Simulation summary

adsorbed CH<sub>3</sub>C(CH<sub>2</sub>)OH on Cu(111) by rev-vdW-DF2 (remark: this method missed its lab check) → energy of adsorption (negative = exothermic) -0.61 eV, formation energy referenced to gas-phase CH<sub>4</sub>, H<sub>2</sub>O and H<sub>2</sub> 2.73 eV
SiMe3(NMe2) adsorbed on α-quartz SiO2(0001) with 9.7 geminal silanols per nm², coverage 0.70 per nm², intact by HSE06-D3//r2SCAN+rVV10 (remark: the same calculation in r2SCAN+rVV10 missed its lab check) → adsorption energy, defined as E(adsorbate/surface) − E(surface) − E(free adsorbate) -0.80 eV
Pt(MeCp)Me3 adsorbed on hydroxylated monoclinic HfO2(-111), with 2.3 terminal OH and 2.3 bridging OH per nm², non-dissociative adsorption, θ = 0.76 nm⁻² by ωB97M-V//r2SCAN+rVV10 (remark: not checked against measurements) → adsorption energy, defined as E(adsorbate/surface) − E(surface) − E(free adsorbate) -1.09 eV
InMe3 adsorbed on Mo(110), with half a layer of O in threefold hollows (2×1), non-dissociative adsorption, θ = 0.89 nm⁻² by r2SCAN+rVV10 (remark: not checked against measurements; at best metastable, as a reacted form is lower in r2SCAN+rVV10) → adsorption energy, defined as E(adsorbate/surface) − E(surface) − E(free adsorbate) -1.02 eV
aniline adsorbed on Ge(100)-(2×1), with one H on each dimer atom, non-dissociative adsorption, θ = 0.78 nm⁻² by ωB97M-V//r2SCAN+rVV10 (remark: not checked against measurements) → adsorption energy, defined as E(adsorbate/surface) − E(surface) − E(free adsorbate) -0.47 eV
NH3 adsorbed on Si(100)-(2×1), with one Br on each dimer atom, coverage 0.85 per nm², intact by RPA@PBEsol//r2SCAN+rVV10 (remark: not checked against measurements) → adsorption energy, defined as E(adsorbate/surface) − E(surface) − E(free adsorbate) -0.13 eV
SiF<sub>4</sub> adsorbed at the hydroxylated (001) surface of anatase TiO<sub>2</sub>, with a terminal OH density of 4.7 nm⁻², non-dissociative adsorption, θ = 0.78 nm⁻² by r2SCAN+rVV10 (remark: not checked against measurements; distant slab atoms move, so it may depend on the cell's size; the real surface's reconstruction is left out) → adsorption energy, defined as E(adsorbate/surface) − E(surface) − E(free adsorbate) -1.14 eV
AlMe2(OiPr) adsorbed on bare rutile SnO2(110), non-dissociative adsorption, θ = 0.78 nm⁻² by RPBE-D3//r2SCAN+rVV10 (remark: not checked against measurements; the gap nearly closes, so it's sensitive to the cell and method; depends on the slab's thickness; counts from the monomer, though the vapour can be largely dimers; at best metastable, as a reacted form is lower in r2SCAN+rVV10) → adsorption energy, defined as E(adsorbate/surface) − E(surface) − E(free adsorbate) -2.78 eV
Ni(MeCp)2 adsorbed on hydroxylated α-Al2O3(0001), with 15.3 bridging OH per nm², non-dissociative adsorption, θ = 0.73 nm⁻² by RPBE-D3//r2SCAN+rVV10 (remark: not checked against measurements) → adsorption energy, defined as E(adsorbate/surface) − E(surface) − E(free adsorbate) -0.85 eV
SiMe3(OH) adsorbed on bare cubic TaN(100), distorted, non-dissociative adsorption, θ = 0.65 nm⁻² by r2SCAN+rVV10 (remark: this method missed its lab check; the thin slab distorts; the surface is metastable, as it has a lower form; at best metastable, as a reacted form is lower in r2SCAN+rVV10) → adsorption energy, defined as E(adsorbate/surface) − E(surface) − E(free adsorbate) -1.46 eV
SiMe4 adsorbed on β-Si3N4(0001) with 6.0 OH and 6.0 NH per nm², non-dissociative adsorption, θ = 0.67 nm⁻² by r2SCAN+rVV10 (remark: not checked against measurements; the surface is metastable, as it has a lower form) → adsorption energy, defined as E(adsorbate/surface) − E(surface) − E(free adsorbate) -0.38 eV
dicobalt hexacarbonyl tert-butylacetylene adsorbed on amorphous InGaZnO4 with 6.9 OH per nm², non-dissociative adsorption, θ = 0.43 nm⁻² by ωB97M-V//r2SCAN+rVV10 (remark: not checked against measurements; one small patch, and a learned potential made the glass; the surface is metastable, as it has a lower form) → adsorption energy, defined as E(adsorbate/surface) − E(surface) − E(free adsorbate) -1.02 eV
Ni(EtCp)2 adsorbed on Ni-terminated δ-Ni2Si(100) (axes b < a < c) precovered with 22.9 Ni per nm², 1.57 nm² surface supercell by rev-vdW-DF2 (remark: this method missed its lab check on clean surfaces) → energy of adsorption (negative = exothermic) -2.48 eV, change in E<sub>ads</sub> with respect to the pristine surface (positive = less strongly bound) -0.38 eV
Ru(chd)(CO)3 adsorbed on Ru(10-11), chd: 1,3-cyclohexadiene by optB88-vdW//rev-vdW-DF2 (remark: the same calculation in rev-vdW-DF2 missed its lab check; some starts fell apart, so it may be short-lived) → energy of adsorption (negative = exothermic) -4.17 eV, ΔE<sub>f</sub> [Ru(s), CH<sub>4</sub>(g), H<sub>2</sub>O(g), H<sub>2</sub>(g) reference] 7.52 eV
SiBr3Cl adsorbed on Si-terminated C54-TiSi2(111) by optB88-vdW//rev-vdW-DF2 (remark: the same calculation in rev-vdW-DF2 missed its lab check) → energy of adsorption (negative = exothermic) -0.59 eV, formation energy referenced to gas-phase HCl, SiH<sub>4</sub>, HBr and H<sub>2</sub> -3.71 eV
Rh(MeCp)(chd) adsorbed on Rh(211), chd: 1,3-cyclohexadiene by r2SCAN+rVV10//rev-vdW-DF2 (remark: the same calculation in rev-vdW-DF2 missed its lab check; the slab's lower magnetic state isn't used) → energy of adsorption (negative = exothermic) -3.70 eV, formation energy relative to Rh(s), CH<sub>4</sub>(g) and H<sub>2</sub>(g) 10.98 eV
adsorbed S atom on the bare (111) surface of iridium, areal density of adsorbates: 0.98 nm⁻² by rev-vdW-DF2 (remark: the same calculation in r2SCAN+rVV10 missed its lab check) → adsorption energy, defined as E(adsorbate/surface) − E(surface) − E(free adsorbate) -5.49 eV
iPrOH adsorbed on Si0.5Ge0.5(100), with OH on each dimer's Si and H on its Ge, on alternate sides of the row, non-dissociative adsorption, θ = 0.82 nm⁻² by RPBE-D3//r2SCAN+rVV10 (remark: not checked against measurements; one random arrangement of the alloy) → adsorption energy, defined as E(adsorbate/surface) − E(surface) − E(free adsorbate) -0.68 eV
TiCl4 adsorbed on bare monoclinic ZrO2(-111), coverage 0.75 per nm², intact by RPBE-D3//r2SCAN+rVV10 (remark: not checked against measurements) → adsorption energy, defined as E(adsorbate/surface) − E(surface) − E(free adsorbate) -2.27 eV
MeOH adsorbed on TiN(111), with a full layer of O in the places of the next N, coverage 1.08 per nm², intact by rev-vdW-DF2 (remark: not checked against measurements; an idealized termination) → adsorption energy, defined as E(adsorbate/surface) − E(surface) − E(free adsorbate) -0.38 eV